Computed values

the gas-phase dissociative ionization e⁻ + Si(O)H(OH) → SiH(OH) + O⁺ + 2 e⁻ | PBE0-D3(BJ)//ωB97X-D3(BJ) (remark: not checked against measurements) | thermodynamic energy threshold E_thr at 0 K 20.00 eV
gas-phase ion-pair formation e⁻ + HfCpH3 → HfCpH2⁺ + H⁻ + e⁻ | r2SCAN-D4//ωB97X-D3(BJ) (remark: not checked against measurements) | thermodynamic energy threshold E_thr at 0 K 8.97 eV
H-terminated Ge(100)-(2×1) (one H per dimer atom), etch step (*Ge)2(*GeH)GeH + MeOH(g) → (*Ge)2(*GeH)Ge(OCH3) + H2(g) (MeOH replacing H), computational cell spanning 1.28 nm² in the surface plane | transition-state theory on HSE06-D3(BJ)//r2SCAN+rVV10 with a CCSD(T) cluster correction (remark: r2SCAN+rVV10 missed its lab check on barriers) | common logarithm of the rate in s⁻¹ per empty site for crossing the barrier from the gas at 1 Torr and 25 °C -25.3 | common logarithm of the rate in s⁻¹ per empty site for crossing the barrier from the gas at 1 Torr and 250 °C -13.6 | common logarithm of the rate in s⁻¹ per empty site for crossing the barrier from the gas at 1 Torr and 600 °C -7.2 | log10 of the forward rate constant (s⁻¹) at 25 °C, starting from the adsorbed reactant -19.8 | log10 of the forward rate constant (s⁻¹) at 250 °C, starting from the adsorbed reactant -6.5 | log10 of the forward rate constant (s⁻¹) at 600 °C, starting from the adsorbed reactant 0.6
reaction RhCp(CO)2* → Rh(CO)2* + (Cp)* on Rh(211) | harmonic transition-state theory on RPBE//rev-vdW-DF2 (remark: a bond is so stretched that an adsorbate may be little more than its pieces; it probably has a faster way to split; no saddle was found on the path) | log10 of the forward rate coefficient in s⁻¹ at 200 °C 12.4 | log10 of the forward rate coefficient in s⁻¹ at 300 °C 12.9 | log10 of the forward rate coefficient in s⁻¹ at 400 °C 13.1
bare W(100), one impact of a neutral 15 eV He atom, incident along the normal, on a line that passes 0.93 Å from W at the top and 1.44 Å from W 1.5 Å below the top, slab at 0 K, depths below the host's highest atom, negative above it | r2SCAN molecular dynamics (remark: one trajectory, not a mean) | depth of the projectile at t = 0.5 fs -3.37 angstrom | depth of the projectile at t = 2.9 fs -2.72 angstrom | depth of the projectile at t = 5.3 fs -2.07 angstrom | depth of the projectile at t = 7.8 fs -1.42 angstrom | depth of the projectile at t = 10.5 fs -0.79 angstrom | depth of the projectile at t = 13.6 fs -0.38 angstrom
gas-phase addition Ta((CH3)3CN)(N(CH3)2)3 + H2 → TaH((CH3)3CNH)(N(CH3)2)3 | ωB97X-D3(BJ) | Hirshfeld atomic charge q(Ta) in the product 0.65 e
clean Ru(0001), reaction [C6H17N2Si]* + TiCl4 → Cl* + [C6H17N2Si]TiCl3* at a full inhibitor layer of bis(dimethylamino)dimethylsilane (bound by SiMe2(NMe2)2 → SiC6H17N2* + ½ H2; 1.9 per nm²), A = 1.57 nm², P = 10 Pa | transition-state theory on r2SCAN+rVV10 (remark: not checked against measurements; from a constrained structure, not a true saddle; the adsorbed precursor is ionized, so this holds only at about one per cell; the product can fall back, so it assumes a further step that takes 1 s; with estimated vibrations) | log10(net TOF / s⁻¹) at 150 °C, without competing reactions -1.0 | log10(net TOF / s⁻¹) at 250 °C, without competing reactions -3.2 | log10(net TOF / s⁻¹) at 350 °C, without competing reactions -4.7
the gas-phase ion-pair formation e⁻ + Pt(C2H4)(CO)2 → Pt(C2H4)(CO)⁻ + CO⁺ + e⁻ | PBE0-D3(BJ)//ωB97X-D3(BJ) (remark: not checked against measurements) | thermodynamic energy threshold E_thr at 0 K 14.70 eV
methylated amorphous SiO2 with 2.8 Si-CH3/nm² and 1.4 OH/nm² (model of SiOCH), bis(ethylcyclopentadienyl)ruthenium adsorbed on a full inhibitor layer of (tert-butyl)(dimethylamino)dimethylsilane (bound by SiMe2(tBu)(NMe2) + H* → SiC6H15* + C2H7N; 0.7 per nm²), cell footprint 1.45 nm² | r2SCAN+rVV10 (remark: not checked against measurements; one patch of a glass that a learned potential made; the slab may have a lower form) | adsorption energy for molecular (undissociated) adsorption, negative if favourable -0.81 eV
non-crystalline InGaZnO4, O atom (neighbours Zn at 1.97 Å (which has 5 O), Zn at 2.00 Å (4 O), Zn at 2.05 Å (4 O), In at 2.07 Å (5 O); 2.44 Å from the defect) at interstitial H (charge -1; as H on metal; nearest metals Zn at 1.6 Å, Zn at 1.8 Å, In at 2.7 Å, In at 2.7 Å and Zn at 3.2 Å) | LAK ΔSCF on r2SCAN geometries (remark: not checked against measurements; a learned potential made the glass; usually not the lowest form at this charge; includes a lasting rearrangement of the glass; without the cell's charged background, about 0.2 eV higher per unit of positive charge) | O 1s binding energy relative to the average for oxygen in the defect-free film -0.97 eV
a-Al2O3 with an OH site density of 7.2 sites/nm², dichlorobis(cyclopentadienyl)hafnium adsorbed, A = 1.11 nm², P = 10 Pa | transition-state theory on ωB97M-V//r2SCAN+rVV10 (remark: not checked against measurements; one patch of a glass that a learned potential made; the slab has a lower form) | log10 of the equilibrium fractional coverage by the intact molecule at 250 °C, ignoring reactions -0.9
gaseous PFCl⁺, singlet, cation of: chlorofluorophosphorus | ωB97X-D3(BJ) | P–F separation 1.524 angstrom | P–Cl separation 1.915 angstrom | Cl–P–F angle 104 deg